DFT results

HfO2 (Pca21), La on Hf's site next to Zr on Hf's site, charge 0, spin 1/2, about C1 symmetry, nucleus: Hf with 7 O at 2.03 to 2.26 Å, 4.01 Å from the atom with the most spin by r2SCAN on HSE06 geometries (remark: a lower, rearranged state exists; the electron may be partly the host's own) => net spin on the atom (in its Voronoi cell) 0.007 electrons
4H-SiC (P63mc), interstitial Rh, 4H polytype, charge 0, spin 1/2, about C1 symmetry, nucleus: C with 3 Si at 1.77 to 1.97 Å and 1 Rh at 1.96 Å, with the most spin by r2SCAN on HSE06 geometries => net spin on the atom (in its Voronoi cell) 0.417 electrons